Computed values

Zr2TiAg3 (No. 123) by r2SCAN -> electronic density of states near the Fermi level (within about 0.2 eV) 0.882 states/eV per atom, spin polarisation of the electronic states near the Fermi level 2.62 %, maximum local spin moment 0.988 μB
ZnGaAlO4 (I-4) by HSE06@PBE -> calculated minimum direct band gap 4.710 eV
Sn4Si7C (Pm) by PET-OMAD-S (machine-learned potential) -> Debye temperature from elastic constants 335.4 K
Mn2Ru2PtNi3 (No. 12), in the Mn2Fe2PtNi3 lattice by HSE06 -> magnetic moment 0.00 μB/atom
C10H10Br2N2 (P-1), at 2 GPa by HSE06+D3(BJ) -> calculated minimum direct band gap 2.143 eV, mh* (harmonic average over directions) 2.651 m_e
FeNiAs (No. 189) by PBEsol+SOC -> magnetic moment 0.46 μB/atom
CH4 (No. 217) by HSE06+D3 (remark: doubtful: two programs disagree under rVV10) -> cell length a 4.545 Å
Y6Ga2O (No. 225) by PBEsol -> cell volume per atom 22.9 A^3/atom
MnPt3 (No. 123), +2.4% isotropic strain within the (001) plane by PBEsol -> electronic density of states near the Fermi level (within about 0.4 eV) 0.910 states/eV per atom, maximum local spin moment 3.313 μB, mean in-plane normal stress in the tension-positive convention 6.930 GPa [experiment: unstrained MnPt3 (Pm-3m): ordered moment 3.6 μB (for Mn)]
Ag2AuAl (No. 123) by PBEsol -> bulk modulus K 128 GPa
Ga8As3Sb5 (P3m1), +0.75% shear strain between [11-20] and [1-100] by r2SCAN -> E_strain 0.184 meV/atom, shearing stress (τ) 0.288 GPa
AuInS2 (No. 84) by r2SCANh -> calculated bandgap 3.70 eV